Calculated properties

CH2OH adsorbed on Ru(10-15) by r2SCAN+rVV10//rev-vdW-DF2 (remark: the same calculation in rev-vdW-DF2 missed its lab check) → formation energy (against CH4(g), H2O(g) and H2(g)) 0.32 eV
fluorine substituting for oxygen in amorphous InGaZnO4 generated with a cooling rate of 270 K/ps, at an O site originally bonded to Zn at 1.89 Å, Zn at 1.95 Å, Zn at 2.10 Å, In at 2.17 Å, Fermi level at the conduction band minimum, against ½F2 and ½O2 by HISS (remark: a learned potential made the glass; not checked against measurements; one site in one model; includes a lasting rearrangement of the glass) → formation energy (charge -1) -0.57 eV
adsorbed acetylacetonato complex MoO2(acac) on Mo(321), acac: acetylacetonate by r2SCAN+rVV10//rev-vdW-DF2 (remark: the same calculation in rev-vdW-DF2 missed its lab check) → formation energy (against Mo(s), CH4(g), H2O(g) and H2(g)) -0.61 eV
adsorbed NH2 on Rh(111) with preadsorbed NH at 7.9 per nm², 1.01 nm² cell by RPBE//rev-vdW-DF2 (remark: the same calculation in rev-vdW-DF2 missed its lab check on clean surfaces; the layer rearranges into a higher form than its reference, and a lower one may exist) → formation energy (against NH3(g) and H2(g)) 1.31 eV, change in adsorption energy from the clean surface (positive if weaker) 1.23 eV
CH3C(CH2)N surface species on NiSi(010) with Ni and Si in the outermost layer (axis lengths b < a < c) by RPBE//rev-vdW-DF2 (remark: the same calculation in rev-vdW-DF2 missed its lab check) → formation energy (against CH4(g), NH3(g) and H2(g)) 3.25 eV
surface monovacancy on fcc Ir(210), ideal cut by GGA-PBEsol (remark: not checked against measurements; this ideal face wouldn't be stable in equilibrium) → formation energy (against the bulk) -0.23 eV
PO adsorbed on the Al/Ir-terminated IrAl(110) surface by optB88-vdW//rev-vdW-DF2 (remark: the same calculation in rev-vdW-DF2 missed its lab check) → formation energy (against H2O(g), PH3(g) and H2(g)) -1.77 eV
C interstitial near the SiO2/4H-SiC(1-100) interface, 0.9 Å into the 4H-SiC from interface 1, bonded to 3 C at charge +2, bonded to 3 C + 1 Si at charge -4, Fermi level at the VBM of 4H-SiC, against graphite by r²SCAN (remark: one site in one model; includes a wider rearrangement of the stack; not checked against measurements) → formation energy (charge +2) 1.93 eV
CHCCHCHC surface species on tetragonal MoSi2(110) with Mo and Si in the outermost layer by RPBE//rev-vdW-DF2 (remark: the same calculation in rev-vdW-DF2 missed its lab check) → formation energy (against CH4(g) and H2(g)) 6.83 eV
an O vacancy near the interface of amorphous SiO2 on amorphous InGaZnO4 (model 2), 2.3 Å into the amorphous InGaZnO4 from interface 1, at a site bonded to 1 Ga + 1 In + 1 Zn, Fermi level at the VBM of amorphous InGaZnO4, against O2 molecules by r²SCAN (remark: one site in one model; the defect moves or rebonds away from this site; not converged with the cell's size; an unsure charge correction; a lower structure may be missing; not checked against measurements) → formation energy (charge +2) -0.44 eV